Simulation summary

VPt2S6 (C2/m)
functional: r²SCAN+D3(BJ)
remark: doubtful: the run may have ended in a false, metastable or unconverged electronic or spin state; without LO-TO splitting
top optical phonon: 362 cm-1

Mg4ZnS4Te (I-4)
functional: DFT-LDA
mean electron mass: 0.19 m_e

TiAuAl (F-43m)
functional: MACE-MPA-0 (machine-learned potential)
energy of formation: -0.3 eV/atom

Hf2AgCu (P4mm)
functional: DFT (PBEsol)
elastic Debye temperature: 279.1 K